DFT results

Pt3Se4Te2 (space group C2/m) by MACE-MPA-0 (machine-learned potential) => lowest optical phonon frequency at Γ (imaginary shown as negative) 75.14 cm-1
TaNbC2 (space group R-3m), (11-20) surface, 7.8 Å film by DFT-LDA => average distance from each atom to its closest neighbor 2.128 Å, geometric slab thickness excluding atomic radii 6.254 Å, shortest nearest-neighbor distance 2.059 Å